Calculated properties

crystal & space group & case & method & remark & result \\
\hline
RuZr$_{2}$Ge$_{2}$ & P4/mbm, tetragonal & - & HSE12s & - & density of electronic states g(E) within roughly 0.4 eV on either side of the Fermi level 0.297 states/eV per atom \\
RhMg$_{2}$Sr & R3m, rhombohedral & neutral antisite rhodium on the magnesium sublattice (site 2 of 2), 32-atom host supercell & r2SCAN-L & - & density of electronic states g(E) within roughly 0.4 eV on either side of the Fermi level 0.579 states/eV per atom \\
PtTe5 & P2/m & (100) surface, 5.1 Å film & DFT (PBEsol) & - & E$_{vac}$ − E$_{F}$ 4.92 eV \\
SrLa2HfO6 & R3 & - & HISS & - & calculated largest eigenvalue gap in the neighborhood of the Fermi level 6.438 eV; calculated E$_{gap}$ (HOMO-LUMO) 6.438 eV \\
Pb$_{3}$SSe$_{2}$ & C2/c, monoclinic & (010) surface, 12.8-Å-thick slab & r2SCAN+rVV10 & - & valence band maximum below the vacuum level 4.71 eV \\
Cu$_{2}$Ag$_{5}$ & C2/m, monoclinic & (100) surface, 4.7-Å-thick slab & N12 & doubtful: it includes the strain energy of another functional's geometry & γ$_{surf}$ 1.10 J m⁻² \\
CdGeO$_{3}$ perovskite & - & (001) surface, 10.5-Å-thick slab & HSE06 hybrid DFT & - & γ$_{surf}$ 0.89 J m⁻² \\
Pd$_{2}$Ta & I4/mmm, tetragonal & (001) surface, 12.5-Å-thick slab & HSE06 hybrid DFT & - & calculated bandgap 0.00 eV \\
Na4SnSe4 & P-421c & (101) surface, 10.8 Å film & vdW-DF3-opt1 & doubtful: it includes the strain energy of another functional's geometry & γ$_{surf}$ 0.35 J m⁻² \\
Al$_{2}$MoTi$_{3}$ & P-3m1, trigonal & - & rev-vdW-DF2 & - & density of electronic states g(E) within roughly 0.4 eV on either side of the Fermi level 0.609 states/eV per atom \\
AlN & P4$_{2}$/mnm, tetragonal & (110) surface, 9.4-Å-thick slab & HSE06 hybrid DFT & - & γ$_{surf}$ 2.53 J m⁻² \\
HfTaSe & P4/nmm & sheet, 3 layers & r2SCAN+rVV10 & - & E$_{vac}$ − E$_{F}$ 4.04 eV \\